DFT results

formula, space group, method, remark, top optical phonon [cm-1]
trigonal Hg5MgS2Te4, P3m1, DFT-r2SCAN, without LO-TO splitting, 272
orthorhombic BeHg2SSe2, Imm2, DFT-PBEsol, without LO-TO splitting, 474
monoclinic ScTa5, C2/m, MACE-MPA-0 (machine-learned potential), without LO-TO splitting, 139
orthorhombic BeGeLi2Se4, Ama2, MACE-MPA-0 (machine-learned potential), doubtful: it relaxed to a cell whose proportions differ from the given one's by over 8%; without LO-TO splitting, 598